crystal, system, functional, remark, result
α-cristobalite SiO2(101) with 4.9 single Si-OH groups per nm², "reaction O-GaMe2* + H2O + H2O → O-GaMe(OH)* + CH4 + H2O (co-reactant's ligand exchange; following O-H* + GaMe3 → O-GaMe2* + CH4; the grafted Ga is bonded to one O and one OH of the surface), 1.63 nm² cell", ωB97M-V//r2SCAN+rVV10, not checked against measurements, "co-adsorption energy of both molecules before reaction (negative if bound) -1.45 eV; reaction energy (from the separated reactants to the separated products) -1.07 eV; reaction energy (from the separated reactants to the adsorbed products, before desorption) -2.05 eV; desorption energy of both gaseous products 0.98 eV"
"H-terminated Si(100)-(2×1), one H per dimer atom", "etch step (*Si)2(*SiH)Si(OH) + H2O(g) + H2O(g) → (*Si)2Si(OH)2 + *SiH2 + H2O(g) (H2O breaking the Si-Si dimer bond, with a second H2O as the proton's relay), 1.18 nm² cell", rev-vdW-DF2//r2SCAN+rVV10, not checked against measurements, "co-adsorption energy of both molecules before reaction (negative if bound) -0.83 eV; reaction energy (from the separated reactants to the separated products) -0.97 eV; reaction energy (from the separated reactants to the adsorbed products, before desorption) -1.20 eV; desorption energy of the gaseous product 0.23 eV"